Computed values

According to PBEsol, LaAl2C2 (10-11) (space group P-3m1, trigonal) (slab thickness = 5.5 Å) has a density of states within about 0.2 eV of the Fermi level of 0.423 states/eV per atom. According to HISS, Ca_{Mn} in Heusler MnCo2Si (1 out of 8) has a density of states within about 0.4 eV of the Fermi level of 0.424 states/eV per atom, a spin polarisation near the Fermi level of -32.80 %, a net spin moment of the cell of 38.23 μB and a largest spin moment on one atom of 3.708 μB. At the r2SCAN level, BiAsTe3 (space group P21/m, monoclinic) (remark: doubtful: it includes the strain energy of another functional's geometry) shows a formation energy of -0.1 eV/atom. At the PBEsol level, Ti_{Sc} (site 2 of 3) in Sc5Ir3 (space group P-1, triclinic) (1 out of 20) shows a density of states within about 0.4 eV of the Fermi level of 0.789 states/eV per atom. At the PBEsol level, Al_{Ag} (site 2 of 2) in Ag3PSe4 (space group Pmn21, orthorhombic) (1 out of 12) shows a substitution energy of -0.5 eV. At the r2SCAN level, O_{N} (site 1 of 2) in Zr3CN2 (space group P-6m2, hexagonal) (1 out of 12) (remark: doubtful: the average over energy may be far from the value at the Fermi level itself, and can even change the other way) shows a density of states within about 0.4 eV of the Fermi level of 0.253 states/eV per atom. According to HSE06+D3(BJ), Y substituting for Ta (site 3 of 3) in TaSe2 (space group P-6m2) (6.25% Y) (remark: doubtful: the cells may differ in a second way, such as a distortion that only some of them made, so their differences needn't come from the stated change) has a density of states within about 0.4 eV of the Fermi level of 0.398 states/eV per atom. At the PBEsol level, SrNiCuSi (11-20) (space group P-6m2, hexagonal) (slab thickness = 6.1 Å) shows a density of states within about 0.2 eV of the Fermi level of 0.816 states/eV per atom. According to r2SCAN+rVV10, Ru_{S} in GaS (space group R-3m, rhombohedral) (1 out of 14) has a substitution energy of 4.7 eV. At the r2SCAN+rVV10 level, Ga_{P} (site 2 of 2) in orthorhombic CdP2 (1 out of 16) shows a calculated widest gap near the Fermi level of 0.562 eV and a calculated gap between filled and empty levels of 0.562 eV. In experiments on undoped CdP2 (phase not stated), the band gap is 2.02 eV. At the PBEsol+DMFT level, Mn_{B} in chalcopyrite CuBSe2 (1 out of 10) shows a largest lasting moment of a d shell in the paramagnet of 4.580 μB and a largest instantaneous moment of a d shell of 4.631 μB. According to HSE06, Fe_{Ir} (5-fold site) in Ir5Ge7 (space group I4mm, tetragonal) (1 out of 15) has a density of states within about 0.4 eV of the Fermi level of 0.343 states/eV per atom.